Simulation summary

compound & system & functional & remark & result \\
\hline
H/Si(001)-(2×1), H-covered everywhere but the reaction site & reaction SiHCl3(g) → SiCl3* + H* (dissociative adsorption) at neighbouring atoms of two dimers in one row (bare Si and bare Si), periodic surface cell, 2.36 nm² & transition-state theory on r2SCAN+rVV10 & this method missed its lab check on barriers & log10 of the rate of crossing the barrier in s⁻¹ (from the gas at 1 Torr, per free site, 400 °C) 3.2; log10 of the rate of crossing the barrier in s⁻¹ (from the gas at 1 Torr, per free site, 600 °C) 3.0; log10 of the rate of crossing the barrier in s⁻¹ (from the gas at 1 Torr, per free site, 800 °C) 2.9; log10 of the rate of crossing the barrier in s⁻¹ (from the gas at 1 Torr, per free site, 1000 °C) 2.8; log10 of the rate constant of crossing the barrier in s⁻¹ (from the adsorbed state, 400 °C) 11.8; log10 of the rate constant of crossing the barrier in s⁻¹ (from the adsorbed state, 600 °C) 11.9 \\
hydroxylated (101) surface of α-cristobalite SiO$_{2}$ with 4.9 single silanol groups nm⁻² & etch step (*O)3Si(OH) + HBr(g) → (*O)3SiBr + H2O(g) (HBr replacing OH), 1.63 nm^2 surface supercell & transition-state theory on RPBE//r2SCAN+rVV10 & r2SCAN+rVV10 missed its lab check on barriers & log10 of the rate of crossing the barrier in s⁻¹ (from the gas at 1 Torr, per free site, 25 °C) -18.4; log10 of the rate of crossing the barrier in s⁻¹ (from the gas at 1 Torr, per free site, 250 °C) -9.5; log10 of the rate of crossing the barrier in s⁻¹ (from the gas at 1 Torr, per free site, 600 °C) -4.7 \\